First-principles data

## Sc2Al2SiO8 (space group C2/m)
PBEsol0 results
computed band gap: 6.39 eV

## Cd2MgS3 (space group P3m1), V_Mg^{×}, 24-atom cell, from the pure elements
PBEsol+D3(BJ) results
remark: doubtful: it includes the strain energy of another functional's geometry
formation energy: 5.99 eV

## β-Ge3N4 (space group P63/m), (0001) surface, 4.6 Å film
HSE06@PBE results
ionization energy: 6.91 eV

## (0001) hexagonal niobium disilicide surface, 17.5 Å film
revPBE results
work function: 3.89 eV
lab value: NbSi2 (P6222): work function 4.18 eV (298 K)